Simulation summary

GGA-PBEsol gives Cd3MgS3Se [#123] a single-crystal elastic constant C33 of 139.6 GPa, a single-crystal elastic constant C44 of 35.16 GPa, a Voigt-Reuss-Hill Poisson ratio ν_VRH of 0.291, a longitudinal acoustic velocity (polycrystalline average) of 4.866 km/s, a polycrystalline shear wave velocity of 2.642 km/s and a Debye temperature from elastic wave velocities of 323.5 K.

GGA-PBEsol gives W2CoNi2Si4 [#156] a single-crystal elastic constant C33 of 328.4 GPa, a single-crystal elastic constant C44 of 111.2 GPa, a Voigt-Reuss-Hill Poisson ratio ν_VRH of 0.332, a longitudinal acoustic velocity (polycrystalline average) of 5.862 km/s, a polycrystalline shear wave velocity of 2.940 km/s and a Debye temperature from elastic wave velocities of 409.3 K.

r²SCAN predicts that Sc5SeO4 [#166] has a single-crystal elastic constant C33 of 249.8 GPa, a single-crystal elastic constant C44 of 97.76 GPa, a Voigt-Reuss-Hill Poisson ratio ν_VRH of 0.259, a longitudinal acoustic velocity (polycrystalline average) of 7.521 km/s, a polycrystalline shear wave velocity of 4.287 km/s and a Debye temperature from elastic wave velocities of 609.0 K.

rev-vdW-DF2 predicts that Ta2CSeTe [#156] has a single-crystal elastic constant C33 of 70.25 GPa, a single-crystal elastic constant C44 of 25.99 GPa and a Voigt-Reuss-Hill Poisson ratio ν_VRH of 0.195.

r²SCAN gives ScRhInAl4 [#123] a single-crystal elastic constant C33 of 195.3 GPa, a single-crystal elastic constant C44 of 59.35 GPa, a Voigt-Reuss-Hill Poisson ratio ν_VRH of 0.247, a longitudinal acoustic velocity (polycrystalline average) of 6.183 km/s, a polycrystalline shear wave velocity of 3.585 km/s and a Debye temperature from elastic wave velocities of 454.1 K.

HSE predicts that MgTaPd6 [#123] has a single-crystal elastic constant C33 of 235.8 GPa, a single-crystal elastic constant C44 of 97.80 GPa, a Voigt-Reuss-Hill Poisson ratio ν_VRH of 0.288, a longitudinal acoustic velocity (polycrystalline average) of 4.917 km/s, a polycrystalline shear wave velocity of 2.685 km/s and a Debye temperature from elastic wave velocities of 359.8 K.

HSE gives Nb3MoN2 [#156] a single-crystal elastic constant C33 of 443.9 GPa, a single-crystal elastic constant C44 of 92.16 GPa, a Voigt-Reuss-Hill Poisson ratio ν_VRH of 0.311, a longitudinal acoustic velocity (polycrystalline average) of 7.042 km/s, a polycrystalline shear wave velocity of 3.687 km/s and a Debye temperature from elastic wave velocities of 520.5 K.

HSE gives Cu4Si [#87] a single-crystal elastic constant C33 of 167.5 GPa, a single-crystal elastic constant C44 of 71.88 GPa, a Voigt-Reuss-Hill Poisson ratio ν_VRH of 0.350, a longitudinal acoustic velocity (polycrystalline average) of 5.043 km/s, a polycrystalline shear wave velocity of 2.422 km/s and a Debye temperature from elastic wave velocities of 354.3 K.

GGA-PBEsol predicts that CdZn2Bi2 [#164] has a single-crystal elastic constant C33 of 77.32 GPa, a single-crystal elastic constant C44 of 11.68 GPa, a Voigt-Reuss-Hill Poisson ratio ν_VRH of 0.390, a longitudinal acoustic velocity (polycrystalline average) of 2.723 km/s, a polycrystalline shear wave velocity of 1.158 km/s and a Debye temperature from elastic wave velocities of 132.7 K.

r²SCAN gives IrRu [#164] a single-crystal elastic constant C33 of 680.0 GPa, a single-crystal elastic constant C44 of 114.3 GPa, a Voigt-Reuss-Hill Poisson ratio ν_VRH of 0.298, a longitudinal acoustic velocity (polycrystalline average) of 5.757 km/s, a polycrystalline shear wave velocity of 3.087 km/s and a Debye temperature from elastic wave velocities of 427.1 K.

HSE gives KHI2 [#166] a single-crystal elastic constant C33 of 17.33 GPa, a single-crystal elastic constant C44 of 0.96 GPa, a Voigt-Reuss-Hill Poisson ratio ν_VRH of 0.419, a longitudinal acoustic velocity (polycrystalline average) of 1.864 km/s and a m_h* (harmonic average over directions) of 1.017 m_e.

GGA-PBEsol gives BeCd5S2Te4 [#156] a single-crystal elastic constant C33 of 92.34 GPa, a single-crystal elastic constant C44 of 11.64 GPa, a Voigt-Reuss-Hill Poisson ratio ν_VRH of 0.360, a longitudinal acoustic velocity (polycrystalline average) of 3.505 km/s, a polycrystalline shear wave velocity of 1.637 km/s and a Debye temperature from elastic wave velocities of 178.8 K.